Simulation summary

According to DFT (PBE), CrMn2GaN (chromium manganese gallium nitride) (#123) has a theoretical band gap of 0.00 eV. According to DFT (PBE), LaNi2PbSi (lanthanum nickel lead silicide) (#107) has a formation energy of -0.48 eV/atom. According to DFT (PBE), a sheet of HfSTe (+0.5% biaxial strain in its plane) has an energy relative to the unstrained cell of 0.420 meV/atom and a mean in-plane stress, positive in tension of 0.348 N/m. According to DFT-LDA, antifluorite dipotassium selenide has a density of 2.508 g/cm³, a mean distance to the nearest neighbour of 3.233 Å, a lattice constant a of 7.467 Å and a mean distance from the Se site to its 8 nearest neighbours of 3.233 Å. In experiments on it, the density is 2.29 g/cm³ and a = 7.692 Å (antifluorite). At the DFT-LDA level, an atomically thin sheet of VPBr (biaxially strained in plane by +1%) (remark: doubtful: the smearing may have much effect on the result) shows a net magnetic moment of 0.00 μB/atom. According to DFT (PBE), anatase HfO2 (I41/amd) has a density of 8.131 g/cm³, a mean distance to the nearest neighbour of 2.074 Å, a lattice constant a of 4.019 Å, a lattice constant c of 10.65 Å and a shortest distance from Hf to another atom of 2.074 Å. Experimentally, HfO2 (phase not stated) has a density of 10.108 g/cm³ (X-ray diffraction). According to DFT (PBE), ordered CdSe0.5Te0.5 (#156) ((0001) in-plane biaxial strain of -3%) has a strain normal to the (0001) plane of 2.359 %. According to PET-OMat-S (machine-learned potential), ordered InTe0.5Se0.25S0.25 (#8) ((100) in-plane biaxial strain of -2.25%) has a volume of 30.4 Å³/atom.